DFT results

formula, space group, method, bulk modulus [GPa]
AgAl₃As₂Te₂, "P4̄m2, No. 115", r2SCAN+rVV10, 62
MnAu3, P63/mmc, r²SCAN, 138
Li2AgAsS4, I-42m, r²SCAN, 40
Ni₂Mn₃O₈, "C2/m, No. 12", r2SCAN+U, 157
columbite-type NiV2O6, Pbcn, r2SCAN+U, 168
Th₂SiN₂, "I4/mmm, No. 139", r²SCAN, 75
SrHg₅, "P6/mmm, No. 191", r²SCAN, 32
CaCuBi, "F4̄3m, No. 216", r²SCAN, 54